r²SCAN+rVV10 gives C11H8N4 (P21/m) a nearest neighbours (C–H) of 1.08 Å, a nearest neighbours (C–N) of 1.17 Å and a nearest neighbours (C–C) of 1.35 Å. r2SCAN gives KTP-type potassium germanyl phosphate a nearest neighbours (P–O) of 1.53 Å, a nearest neighbours (Ge–O) of 1.80 Å and a nearest neighbours (K–O) of 2.63 Å. r2SCAN gives the Ca-Pd-Pt compound Ca6PdPt5 (Cmmm, #65) a nearest neighbours (Ca–Pt) of 2.98 Å and a nearest neighbours (Ca–Pd) of 3.02 Å. r2SCAN predicts that yttrium nickel phosphide (YNiP) (P-6m2, #187) has a nearest neighbours (Ni–P) of 2.23 Å, a nearest neighbours (Y–Ni) of 2.93 Å and a nearest neighbours (Y–P) of 2.94 Å. r2SCAN gives CuPtSe3 (C2/m) a nearest neighbours (Cu–Se) of 2.34 Å and a nearest neighbours (Pt–Se) of 2.50 Å. r2SCAN predicts that potassium lithium chromium selenide (KLiCrSe3) (P21/m, #11) has a nearest neighbours (Li–Se) of 2.41 Å, a nearest neighbours (Cr–Se) of 2.53 Å and a nearest neighbours (K–Se) of 3.28 Å. r²SCAN+rVV10 predicts that TiSiTe3 (R-3, #148) has a nearest neighbours (Si–Si) of 2.28 Å, a nearest neighbours (Si–Te) of 2.51 Å and a nearest neighbours (Ti–Te) of 2.86 Å. r2SCAN gives the Sc-Mg compound Sc11Mg13 (Cmmm, #65) a nearest neighbours (Mg–Mg) of 3.07 Å and a nearest neighbours (Sc–Mg) of 3.10 Å.